Computed values

- monoclinic HfO2 (space group P21/c), In on Hf's site next to interstitial H, net spin 1 μB at charge -1 and 0 μB at charge -2, in a metastable form at charge -1: HISS + one-dimensional multiphonon theory with HSE06 coupling (remark: one charge is never the lowest (negative U); the pair isn't bound at some charges; such values missed their lab check badly, and real capture can be far faster) direct MPE electron capture cross section at 300 K (initial charge -1) 3.9e-19 cm²
- H-covered Si(001)-2×1, strained by +1.5% in its plane, neutral Sb atom on Si's site, 2.44 nm² cell: HSE06-D3(BJ)//r²SCAN+rVV10 (remark: its electronic state is in doubt; its k-points omit Γ, so the gap may be too wide) theoretical E_g of the slab with Sb in the top atomic layer 0.13 eV, top of the occupied states of the slab with Sb in the surface atomic layer, relative to vacuum -3.47 eV, lowest empty level of the slab with Sb in the surface atomic layer, with respect to the vacuum level -3.35 eV, theoretical E_g,slab with Sb in the second atomic layer, surface states included 0.13 eV, top of the occupied states of the slab with Sb in the second atomic layer, relative to vacuum -3.59 eV, lowest unoccupied level of the slab with antimony in the second atomic layer, relative to vacuum -3.46 eV
- wurtzite-structure Zn₀.₆₇Mg₀.₃₃O with 4.17% of its cation sites occupied by Be, stress-free, one quasi-random Zn30Mg16Be2O48 cell: HSE06 (remark: not checked against measurements) ε_⊥(0) relative to c at fixed strain 7.14, static relative permittivity ε_r along c at constant strain 8.11
- reaction Ni(dmap)* → Ni(CH3N(CH3)CH2C(CH3)O)* + H* on Al-terminated Ni2Al3(10-11), dmap: 1-dimethylamino-2-propoxide: RPBE//rev-vdW-DF2 E_a from the adsorbed reactant 1.59 eV
- amorphous InGaZnO_x (In/Ga/Zn molar ratio 1/1/2), Ga atom (bonded to 4 O; 3.71 Å from the defect) at an O vacancy with one H 2.1 Å away (charge -1; as H on metal; the missing O was bonded to 1 Ga and 3 Zn; the metals nearest to the vacant site are Ga at 1.5 Å, Zn at 1.7 Å, Zn at 1.8 Å, Zn at 2.0 Å and Zn at 3.3 Å): r2SCAN (remark: not checked against measurements; a learned potential made the glass; it may ionize in a larger cell; metals trap two of the electrons, and in HSE06 such forms are almost never as stable as charge +1; without the cell's charged background, about 0.2 eV higher per unit of positive charge; with the core hole its sign may differ) initial-state ΔBE(Ga 1s) vs. the Ga mean in the defect-free film -0.10 eV, initial-state ΔBE(Ga 1s) vs. the same atom without the defect -0.07 eV
- on Ru(101̄1), the step SiH₂OC(CH₃)(CHC(CH₃)(O))(a) → acac(a) + SiH₂(a), acac: acetylacetonate: optB88-vdW//rev-vdW-DF2 (remark: the same calculation in rev-vdW-DF2 missed its lab check; the barrier may be too low, as DFT didn't follow the whole path) E_a from the adsorbed reactant 0.11 eV
- amorphous gallium zinc oxide with an atomic Ga:Zn ratio of 5:1, O atom (bonded to 3 Ga; 3.37 Å from the defect) at an O vacancy (charge +2; the missing O was bonded to 3 Ga; nearest metals Ga at 1.8 Å, Ga at 2.0 Å, Ga at 2.4 Å, Ga at 3.2 Å and Ga at 3.2 Å): HSE06 on r²SCAN geometries (remark: such values missed their lab check; a learned potential made the glass) oxygen-17 quadrupolar coupling C_Q 6.43 MHz
- cubic ZrN (space group Fm3̄m), Pd atom occupying a Zr lattice site, rich limits set by the pure elements or spontaneous vacancies, ignoring other compounds: optB86b-vdW on r²SCAN geometries (remark: not checked against measurements) defect formation energy of dissolved Pd, Zr-rich chemical potentials, bulk Pd reference 4.22 eV, defect formation energy of dissolved Pd, N-rich chemical potentials, bulk Pd reference 1.40 eV
- tetragonal Ta₄N₃ (space group I4/mmm), Ca atom occupying a Ta lattice site, vacancy-ordered rock-salt structure, the lowest of the inequivalent sites: r2SCAN (remark: not checked against measurements; the ideal crystal is unstable in this method) heat of solution of calcium (references: bulk Ca and bulk Ta) -0.19 eV
- CoCp2 adsorbed on bare In0.5Ga0.5As(110), coverage 0.69 per nm², intact: ωB97M-V//r²SCAN+rVV10 (remark: the same calculation in r2SCAN+rVV10 missed its lab check; the alloy is an ordered stand-in) binding energy to the surface (negative if bound) -0.97 eV
- reaction HF* + O* → OH* + F* on Pt(111): r²SCAN+rVV10//rev-vdW-DF2 (remark: the same calculation in rev-vdW-DF2 missed its lab check; the top lies below the separated reactants or products) E_a relative to separately adsorbed reactants 0.28 eV
- reaction HfF₄* + H* → HfF₃* + HF* on the Hf/N-terminated HfN(100) surface: harmonic transition-state theory on optB88-vdW//rev-vdW-DF2 (remark: the same calculation in rev-vdW-DF2 missed its lab check on barriers; a lower path, on which other bonds change too, may exist; freeing the products takes more than this barrier; a lower minimum lies just before the saddle; only an estimate, as no saddle converged; a reactant or product has no intact minimum) log10(k_f/s⁻¹) at 200 °C, per site at unit coverages -17.0, log10(k_f/s⁻¹) at 300 °C, per site at unit coverages -11.6, log10(k_f/s⁻¹) at 400 °C, per site at unit coverages -7.8
- bare CoSi2(111), ending in a Si-Co-Si trilayer, ordered monolayer of the thiol C10H5F17S (R-SH → RS* + ½ H2, R = 1H,1H,2H,2H-perfluorodecyl), 3.28 molecules per nm², 2 per cell: rev-vdW-DF2 (remark: this kind of calculation missed its lab check) film thickness from the topmost atom of the uncoated substrate to the topmost atom of the monolayer, ignoring hydrogen 13.2 Å
- unpassivated germanium (100) in the p(2×2) tilted-dimer structure, C atom (bonded to H and 2 C, and to Ge of the surface; one of 2 alike) of intact adsorbed Ru(EtCp)2, coverage 0.78 per nm²: r²SCAN ΔSCF on r²SCAN+rVV10 geometries (remark: not checked against measurements; partly dissociated, with a bond stretched by over 18%) core-level C 1s binding-energy shift (relative to C bonded to H, 2 C and Ru in gaseous Ru(EtCp)2, the lower in binding energy of 2 such) -0.61 eV, initial-state part of the C 1s shift (relative to C bonded to H, 2 C and Ru in gaseous Ru(EtCp)2, the lower in binding energy of 2 such) 1.32 eV, final-state (screening) part of the C 1s shift (relative to C bonded to H, 2 C and Ru in gaseous Ru(EtCp)2, the lower in binding energy of 2 such) -1.93 eV
- cubic Al (space group Fm3̄m), randomly placed Nb atoms on Al sites, 5.8 per 100 lattice sites: LDA on PBEsol geometries g(E_F), electronic density of states per atom at the Fermi level 0.42 states/(eV atom)
- 2H-MoTe₂ (space group P6₃/mmc), Ti interstitial: r²SCAN+rVV10 with HSE06 band edges (remark: a lower state may be missing) q_max (stable charge states) 2 e
- zinc-blende SiC, Al–H complex (Al_Si–Hᵢ), 3C polytype, charge 0, Cs symmetry: PBEsol at r²SCAN's lattice hydrogen–carbon bond distance in the defect center 1.128 Å, aluminum–hydrogen bond distance in the defect center 1.715 Å
- an O vacancy holding one H in amorphous In2O3 (in cells of 150 atoms), mean over sites: HSE06 (relaxed in HSE06) (remark: a learned potential made the glass; not checked against measurements) vacancy-filling energy per H relative to H₂ gas, with charge 0 empty and +1 filled and the Fermi energy at the conduction-band minimum (negative if favorable) -0.81 eV, vacancy-filling energy per H relative to H₂ gas, with charge +2 empty and +1 filled and the Fermi energy at the conduction-band minimum (negative if favorable) 0.47 eV
- gas-phase dissociation CoH(cod) → Co(cod) + H, cod: 1,5-cyclooctadiene: B2GP-PLYP-D3(BJ)//ωB97X-D3(BJ) (remark: not checked against measurements; a ground state's spin is unsure; spin-contaminated; an electronic state is unsure) 0 K bond dissociation energy 2.46 eV
- amorphous Y2O3, reaction Y-O + NH3 → Y-NH2 + H-O of one molecule with one Y-O bond, at one 2.33 Å bond picked for a low product, with the attacked Y bonded to 7 O, and the leaving O to 4 Y at angles of 103°, 132° and 139° to the bond: r²SCAN+rVV10 (remark: not checked against measurements; a learned potential made the glass; other bonds change too; the search is unsure in glasses with a metal; includes a lasting rearrangement of the glass) energy of the unreacted molecule adjacent to the bond vs. the isolated molecule and guest-free glass 0.16 eV
- a Ge vacancy near the interface of SiO2 on Si0.75Ge0.25(110) strained to Si, 4.8 Å into the Si0.75Ge0.25 from interface 1, at a site bonded to 1 Ge + 3 Si: HISS (remark: one site in one model; one charge is only metastable; the defect moves or rebonds away from this site; its rebonding leaves an atom further out short of a bond; not converged with the cell's size; the same calculation in HSE06 missed its lab check) -2/-3 trap level above the Si₀.₇₅Ge₀.₂₅ valence band edge 1.44 eV, -3/-4 trap level above the Si₀.₇₅Ge₀.₂₅ valence band edge 1.57 eV
- amorphous gallium zinc oxide with an atomic Ga:Zn ratio of 1:2, O atom (neighbours Ga at 1.81 Å (which has 4 O), Zn at 1.93 Å (4 O), Zn at 2.02 Å (5 O), Zn at 2.10 Å (5 O)), defect-free, quenched sample 3, 1 eV broadening, energy scale calibrated to ZnO's measured peak: r²SCAN with a full core hole (remark: not checked against measurements; a learned potential made the glass) O K-edge absorption cross section at the 1st of 4 peaks 0.93 Mb, oxygen K-edge photoabsorption cross section at peak 2 of 4 0.91 Mb, O K-edge absorption cross section at the 3rd of 4 peaks 0.68 Mb, cross section at the 4th of 4 maxima in the O K-edge XANES 0.75 Mb
- amorphous indium zinc oxide with an atomic In:Zn ratio of 2:1, O atom (bonded to 3 In and 1 Zn at 1.96 to 2.44 Å), defect-free, quenched sample 3: r²SCAN with semicore states (remark: such values missed their lab check; a learned potential made the glass; the sign means little, as η is near 1) oxygen-17 quadrupolar coupling C_Q -3.14 MHz
- vacant O site near the interface of SiO₂ on both polar faces of Al₀.₂₅Ga₀.₇₅N, 5.9 Å into the amorphous SiO2 from interface 1, the metal face, (0001), of Al0.25Ga0.75N against SiO2, total charge 0, reaction: among the atoms of Si-Si + H2, a step that breaks H-H and forms Si-H and Si-H: r²SCAN+rVV10 (remark: one path at one site in one model; may include a change elsewhere in the stack; not checked against measurements) final-state energy relative to the isolated neutral site and gas-phase H₂ -2.73 eV